Co2 Ge1 Pt1 Si1 [No. 38] | DFT-r2SCAN (remark: doubtful: it includes the strain energy of another functional's geometry) | enthalpy of formation -0.2 eV per atom
Cu6 Ni1 [No. 148] | rMS-RPBEl | enthalpy of formation 0.0 eV per atom
Cu5 F8 In1 [No. 12] | DFT-PBEsol (remark: doubtful: it relaxed to a cell whose proportions differ from the given one's by over 8%) | enthalpy of formation -1.3 eV per atom
Au2 In1 Mn1 [No. 47] | SevenNet-0 (machine-learned potential) | enthalpy of formation -0.1 eV per atom
RuPtGe2Si2 [R-3m] | DFT-HSE06 (remark: doubtful: it includes the strain energy of another functional's geometry) | enthalpy of formation -0.3 eV per atom
IrSn [Pm-3m] | DFT-r2SCAN | enthalpy of formation 0.1 eV per atom
C4 La1 Si4 [No. 187] | PET-OMAD-S (machine-learned potential) | enthalpy of formation 0.2 eV per atom
Bi2 Mg1 Sn1 [No. 123] | DFT (LDA) | enthalpy of formation 0.0 eV per atom
Ir1 La1 O6 Sb1 [No. 162] | DFT-r2SCAN | enthalpy of formation -2.0 eV per atom
FeRu3Al12 [Amm2] | DFT-r2SCAN | enthalpy of formation -0.4 eV per atom
ordered ScIn0.5Ga0.5O3 [No. 146] | AM05 (remark: doubtful: it includes the strain energy of another functional's geometry) | enthalpy of formation -2.7 eV per atom
Al9 Cu4 Ni1 Ru2 [No. 99] | PET-OMat-S (machine-learned potential) | enthalpy of formation -0.3 eV per atom
In7AsSb6 [I-4m2] | DFT-r2SCAN | enthalpy of formation -0.3 eV per atom
CuCa2GaTe4 [I-42m] | vdW-DF-cx | enthalpy of formation -0.7 eV per atom
Y4AsP2Se [P2/m] | r²SCAN+SOC | enthalpy of formation -2.0 eV per atom
D0a MoNi3 | optB88-vdW | enthalpy of formation -0.1 eV per atom
calcium dihydride (CaH2) [No. 136] | SevenNet-l3i5 (machine-learned potential) | enthalpy of formation -0.5 eV per atom; vs expt.: CaH2 (Pnma): formation enthalpy = -189 kJ/mol, or -0.653 eV/atom (298.15 K)
ordered Cd0.75Hg0.25S0.5Te0.5 [No. 6] | DFT-r2SCAN | enthalpy of formation -0.5 eV per atom
cinnabar (HgS) [P3221] | rev-vdW-DF2 | enthalpy of formation -0.2 eV per atom; vs expt.: formation enthalpy = -13.9 kcal/mol (cinnabar, red form)
Cu1 Ru3 [No. 25] | DFT (LDA) (remark: doubtful: it includes the strain energy of another functional's geometry) | enthalpy of formation 0.3 eV per atom
yttrium oxytungstate (Y2WO6) [No. 12] | DFT-r2SCAN (remark: doubtful: it includes the strain energy of another functional's geometry) | enthalpy of formation -3.3 eV per atom; vs expt.: Y2WO6 (P2/c): formation enthalpy = -2929 kJ/mol
Ba2 In4 Ir1 Pd1 [No. 38] | DFT-r2SCAN | enthalpy of formation -0.6 eV per atom
manganese aluminium boride MAB phase | RPA@PBEsol (remark: doubtful: it includes the strain energy of another functional's geometry) | enthalpy of formation -0.4 eV per atom
Nb3Ru5Co4 [Pmmm] | DFT-r2SCAN | enthalpy of formation -0.1 eV per atom